Computed values

Crystal, Symmetry, Method, Mean interatomic distance between tin and its 6 nearest neighbouring atoms [Å]
SnSiGe2O8, Imm2, DFT (PBEsol), 2.020
Sn2GeSiO8, Pmmm, DFT (PBE), 2.066